Computed values

According to r2SCAN+rVV10, C10H5IO3 (space group P-1) has a calculated least direct gap with spin-orbit coupling of 2.33 eV.
At the r2SCAN+rVV10 level, KSbBr4 (space group No. 15) shows a calculated least direct gap with spin-orbit coupling of 2.91 eV.
According to r2SCAN+rVV10, InZnYTe3 (space group No. 11) has a calculated least direct gap with spin-orbit coupling of 0.84 eV.
At the r2SCAN level, Sr2AcPaO6 (space group P21/c) shows a calculated least direct gap with spin-orbit coupling of 3.42 eV.
According to r2SCAN+rVV10, ThCu2Rb2Se4 (space group No. 12) has a calculated least direct gap with spin-orbit coupling of 1.02 eV.
According to r2SCAN+rVV10, PbTlBr3 (space group No. 161) has a calculated least direct gap with spin-orbit coupling of 1.91 eV.
At the r2SCAN+rVV10 level, SnNa2GeP2 (space group No. 156) shows a calculated least direct gap with spin-orbit coupling of 1.27 eV.
According to r2SCAN+rVV10, C14H16Cu2I2N2S (space group P-1) has a calculated least direct gap with spin-orbit coupling of 1.47 eV.